Compound & Symmetry & Method & Remark & Result & experiment \\
\hline
DyCl3 & No. 63 & DFT-HSE06 & 4f levels left out & calculated least direct gap 4.96 eV & - \\
TiSiO3 & No. 12 & r2SCAN+U+rVV10 & - & shear modulus 56 GPa; Young's modulus 148 GPa & - \\
Ba3Sn2O7 & I4/mmm & DFT-HSE06 & - & net moment 0.00 μB per atom & - \\
AlNb8C4 & No. 12 & DFT-r2SCAN & - & density 7.30 g/cm³; energy above competing phases 63 meV/atom; cohesive energy 7.11 eV/atom; states at Fermi level 0.51 per eV per atom & - \\
Cd4Te3Se & No. 25 & perturbation theory (r2SCAN) & - & electronic permittivity, as AMSET was given it 7.3 & - \\
PbTl2O4 & No. 227 & DFT-r2SCAN & - & energy of formation -0.89 eV per atom & - \\
Al2Ca3O6 & No. 146 & PBE0 & - & static permittivity 11.9 & Al2Ca3O6 (Pa-3): static permittivity 14.5 (ceramic, microwave frequency, sintered at 1425 C) \\
VTi2O4 & No. 15 & r2SCANh & - & calculated least direct gap 1.29 eV; density 4.52 g/cm³; energy above competing phases 44 meV/atom & - \\